crystal, space group, theory, volume [Å³ per atom]
CeFeGe₂ (cerium iron germanide), Cmcm, LDA, 17.3
ordered Mg₀.₅Cd₀.₅Te, P4/mmm, HSE06, 27.2